* MgMnO3 (space group R-3), neutral missing Mn atom, supercell size: 40 atoms: GGA-PBEsol net spin moment of the cell 0.950 μB, largest spin moment on one atom 2.642 μB
* ScInAl2O6 (space group R3), neutral missing In atom, supercell size: 40 atoms: GGA-PBEsol net spin moment of the cell 2.999 μB, largest spin moment on one atom 0.406 μB
* ordered Sc0.5Al0.5N (space group P3m1), C atom occupying a N lattice site (site 3 of 6), 1/18 substitution: GGA-PBE net spin moment of the cell 1 μB, largest spin moment on one atom 0.317 μB
* TeSO6 (space group R-3), Nb atom occupying a Te lattice site, 1/4 substitution: DFT-LDA net spin moment of the cell 0.953 μB, largest spin moment on one atom 0.041 μB
* SnSi2CGe2 (space group P3m1), Ga atom occupying a Sn lattice site (4-fold site), 16.7% Ga doping: GGA-PBE (remark: doubtful) net spin moment of the cell 0.450 μB, largest spin moment on one atom 0.044 μB
* YInAlN3 (space group P3m1), Zn substituting for Al, 1 in 9: GGA-PBE (remark: doubtful) net spin moment of the cell 0.405 μB, largest spin moment on one atom 0.032 μB
* 2H-tungsten(IV) selenide, neutral W-on-Se antisite, 24-atom simulation cell, +0.5% equibiaxial strain parallel to (0001): rev-vdW-DF2 (remark: doubtful: the run may have ended in a false, metastable or unconverged electronic or spin state) net spin moment of the cell 0.100 μB, largest spin moment on one atom 0.069 μB
* Si2GeN4 (space group P21/m), neutral N vacancy (site 2 of 4), 28-atom cell: mBJ (remark: doubtful) net spin moment of the cell 0.500 μB, largest spin moment on one atom 0.086 μB
* ordered In0.75Ga0.25Se (space group P3m1), Zn atom occupying a Ga lattice site, 1/4 substitution: PBEsol+D3(BJ)+U (remark: doubtful) net spin moment of the cell 0.492 μB, largest spin moment on one atom 0.030 μB
* Ge3N4 (trigermanium tetranitride) (space group I-43d), Sb atom occupying a Ge lattice site, 1/12 substitution: r²SCAN net spin moment of the cell 0.926 μB, largest spin moment on one atom 0.142 μB
* NiPS3 (space group C2/m), neutral S-on-Ni antisite, 30-atom cell: rev-vdW-DF2+U net spin moment of the cell 2.001 μB, largest spin moment on one atom 1.577 μB
* ordered Ga0.5Al0.5As (space group P1), neutral missing Al atom (site 2 of 3), supercell size: 24 atoms: DFT-LDA (remark: doubtful) net spin moment of the cell 0.000 μB, largest spin moment on one atom 0.000 μB
* GaAl5N6 (space group P31m), C atom occupying a N lattice site (site 2 of 3), 5.56% C doping: DFT-LDA net spin moment of the cell 1 μB, largest spin moment on one atom 0.174 μB
* ordered Zr0.25Ti0.75O2 (space group C222), Nb atom occupying a Ti lattice site (site 2 of 2), 1/9 substitution: GGA-PBEsol (remark: doubtful) net spin moment of the cell 0.333 μB, largest spin moment on one atom 0.076 μB
* Cu2AlGaO4 (space group P-3m1), neutral missing Cu atom, supercell size: 32 atoms: GGA-PBE (remark: doubtful) net spin moment of the cell 0.486 μB, largest spin moment on one atom 0.110 μB
* HfC (hafnium(IV) carbide) (space group P6_3mc), neutral missing C atom (site 2 of 2), supercell size: 32 atoms: MS2 (remark: doubtful: the moment doesn't fit the electron count, so bands are partly filled on this k-mesh) net spin moment of the cell 1.437 μB, largest spin moment on one atom 0.079 μB
* In5AlN6 (space group P3m1), neutral N interstitial, 36-atom cell: LAK (remark: doubtful: the moment doesn't fit the electron count, so bands are partly filled on this k-mesh) net spin moment of the cell 1.125 μB, largest spin moment on one atom 0.436 μB
* Al3PAs2 (space group Imm2), neutral As vacancy, 30-atom cell: PBE+D3 net spin moment of the cell 0.998 μB, largest spin moment on one atom 0.052 μB
* BaCaF2Cl2 (space group P4mm), S substituting for Cl (13-fold site), 12.5% S: DFT-LDA net spin moment of the cell 0.998 μB, largest spin moment on one atom 0.422 μB
* MgGaAlO4 (space group Imma), Na atom occupying a Mg lattice site, 1/4 substitution: GGA-PBE net spin moment of the cell 0.999 μB, largest spin moment on one atom 0.185 μB
* ZnAl6SiN8 (space group Pm), neutral Zn-on-N antisite (site 5 of 6), supercell size: 32 atoms: GGA-PBE net spin moment of the cell 1 μB, largest spin moment on one atom 0.068 μB
* HgZnTe2 (space group R3m), neutral Zn vacancy, under +2.4% of biaxial strain in the (0001) plane ({111} on the underlying cubic axes), 28-atom cell: GGA-PBEsol net spin moment of the cell 0.034 μB, largest spin moment on one atom 0.003 μB
* Mg2OsH6 (space group Fm-3m), Sc atom occupying a Mg lattice site, 1/8 substitution: GGA-PBEsol (remark: doubtful) net spin moment of the cell 0.332 μB, largest spin moment on one atom 0.088 μB
* CaZrTa2O8 (space group C2), Mo atom occupying a Ta lattice site (site 2 of 2), 1/4 substitution: GGA-PBEsol net spin moment of the cell 1 μB, largest spin moment on one atom 0.751 μB